Calculated properties

[r2SCAN+rVV10] triclinic C22H32Cl2Cu2N6O10 (P-1): formation energy = -0.17 eV/atom
[r2SCAN+U] Na2Ce(CO3)(PO4) (P21/m): site moments (Ce) = 0.95 μB
[r²SCAN] tetragonal NaCu2CmF8 (I422): effective density of valence states at 300 K = 6.7e+20 per cm³, distance to the next valence band of its spin = 0.10 eV, distance to the valence top of the other spin = 0.52 eV
[HSE06] rhombohedral AgCl6K3Mn (R-3c): calculated least direct gap = 5.07 eV
[r2SCAN+rVV10] NiAsTe4 (P2/m): interband ε2 (0.5 eV) = 52, interband ε2 (0.75 eV) = 47, interband ε2 (1 eV) = 36, interband ε2 (1.25 eV) = 33, interband ε2 (1.5 eV) = 26, interband ε2 (2 eV) = 18
[r²SCAN] monoclinic AlFePt3 (C2/c): field gradient Vzz (Fe) = -1.57 ×10²¹ V/m², field gradient's asymmetry (Fe) = 0.43, field gradient Vzz (Al) = -0.85 ×10²¹ V/m², field gradient's asymmetry (Al) = 0.80, quadrupole coupling size (Al) = 3.00 MHz, highest NQR line (Al) = 0.820 MHz
[r²SCAN] orthorhombic GdGe2Pt (Immm): states at Fermi level with spin-orbit coupling = 0.26 per eV per atom
[r2SCAN+U+rVV10] CoMoSeO6 (P21212): hole mass (along b) = 2.6 m_e, hole mass (along a) = 3.1 m_e, hole mass (along c) = 12 m_e
[r²SCAN] monoclinic Ge2Hf2Zn (C2/m): electrons per atom (filled shells, Ge 4p) = 3.2, band centre from the Fermi level (filled shells, Ge 4p) = -4.15 eV
[r2SCAN+rVV10] monoclinic C7H19Cl2N3OPtS (Cc): hole mass (normal to the bc plane) = 22 m_e, hole mass (along b) = 42 m_e
[r²SCAN] monoclinic AlCo2Y2 (C2/c): states at the Fermi level per eV per atom of its element (Y 4d) = 0.62, states at the Fermi level per eV per atom of its element (Co 3d) = 0.70, states at the Fermi level per eV per atom of its element (Al 3p) = 0.44
[r²SCAN] FrCaAsO4 (P21/m): field gradient Vzz (As) = 3.12 ×10²¹ V/m², field gradient's asymmetry (As) = 0.62, quadrupole coupling size (As) = 23.5 MHz, highest NQR line (As) = 12.5 MHz
[r²SCAN] Ag2MnSnS4 (I-42m), 119Sn Mössbauer spectrum: isomer shift against CaSnO3 or SnO2 (Sn) = 1.44 mm/s, quadrupole splitting (Sn) = -0.15 mm/s, field gradient Vzz (Sn) = 1.78 ×10²¹ V/m², field gradient's asymmetry (Sn) = 0.05
[r2SCAN+rVV10] monoclinic Cl2Pb3Se2 (C2/m): calculated band gap = 1.52 eV
[HSE06] monoclinic C18H19N (C2): calculated least direct gap = 4.18 eV, calculated band gap with spin-orbit coupling = 4.13 eV
[r2SCAN+rVV10] monoclinic Ag4Br2Cl2F (C2/m): resistivity times mean free path along worst axis = 88.3 ×10⁻¹⁶ Ω m², spin polarisation of current = -79 %
[r²SCAN] DyOs2 (P63/mmc): formation energy = -0.37 eV/atom
[r²SCAN] Ag5Rh2F12 (C2/m): elastic constant (C44) = 7.1 GPa, elastic constant (C55) = 9.8 GPa, elastic constant (C66) = 14.3 GPa, elastic constant (C15) = 11.1 GPa, elastic constant (C25) = 1.3 GPa, elastic constant (C35) = -5.1 GPa
[r²SCAN] tetragonal FeNi9Si2 (P4/mmm) (remark: metallic, and in good metals electrons carry most of the heat): bulk over shear modulus = 2.00, longitudinal sound speed = 6.74 km/s, transverse sound speed = 3.69 km/s, mean sound speed = 4.12 km/s, Debye temperature = 559 K, minimum lattice thermal conductivity = 1.6 W/(m K)
[r²SCAN] Ba3Zn4Sn2 (C2/m): elastic constant (C44) = 25.4 GPa, elastic constant (C55) = 15.5 GPa, elastic constant (C66) = 23.7 GPa, elastic constant (C15) = -9.0 GPa, elastic constant (C25) = 4.7 GPa, elastic constant (C35) = -6.1 GPa
[r²SCAN] Y6AsP3S2 (C2/m): states at the Fermi level per eV per atom of its element (Y 4d) = 0.40, states at the Fermi level per eV per atom of its element (As 4s) = 0.002, states at the Fermi level per eV per atom of its element (As 4p) = 0.081, states at the Fermi level per eV per atom of its element (P 3p) = 0.066, states at the Fermi level per eV per atom of its element (S 3p) = 0.057
[r2SCAN+rVV10] orthorhombic C4H6AgN3 (Pna21): mean Bader charge (Ag) = 0.57 e, mean Bader charge (C) = 0.53 e, mean Bader charge (N) = -0.97 e, mean Bader charge (H) = 0.04 e
[r2SCAN+rVV10] Y2As (Cmcm): permittivity at 633 nm (ε1) = 0.86, permittivity at 633 nm (ε2) = 11
[r²SCAN] cubic Bi2La2O7 (Fd-3m): states at the Fermi level = 0.49 per eV per atom
[r²SCAN] tetragonal FeGe2NiYb (I-4m2): resistivity times mean free path along worst axis = 25.4 ×10⁻¹⁶ Ω m²
[r²SCAN] monoclinic Ag2Al2Zn7 (C2/m): unscreened plasma energy of free electrons = 6.23 eV, least unscreened plasma energy over polarisations = 5.57 eV, lowest plasmon = 12.33 eV, plasmonic quality −ε1/ε2 at 633 nm = 0.66, sunlight absorbed by an opaque piece = 24 %, daylight through a 10 nm film = 11 %
[r²SCAN] tetragonal B2Fe5MnNb2 (P4/mbm): electrons per atom (filled shells, B 2p) = 2.7, band centre from the Fermi level (filled shells, B 2p) = -4.13 eV
[r²SCAN] monoclinic Ag3LiO6Ru2 (C2/m): magnetic moment = 0.33 μB/atom
[r²SCAN] monoclinic ordered Cs2Cd0.5Zn0.5Pb (C2/m): distance to the next valence band = 0.33 eV
[r2SCAN shifted to the HSE06 gap] monoclinic Ce2Cs2O5 (C2/m): refractive index at 589 nm (along b) = 1.87, refractive index at 589 nm (at 44° from a) = 1.89, refractive index at 589 nm (at 34° from c) = 1.95
[r²SCAN] Sr2MgZn3Sn4 (P-4m2): states at the Fermi level per eV per atom of its element (Sr 4d) = 0.17, states at the Fermi level per eV per atom of its element (Zn 3d) = 0.008, states at the Fermi level per eV per atom of its element (Sn 5s) = 0.041, states at the Fermi level per eV per atom of its element (Sn 5p) = 0.35
[r2SCAN+rVV10] orthorhombic FGeN (Cmc21): electron mass within layers = 0.28 m_e, electron density of states mass = 0.38 m_e, effective density of conduction states at 300 K = 5.9e+18 per cm³, distance to the next conduction band = 1.69 eV, hole mass = 1.8 m_e, hole mass within layers = 1.4 m_e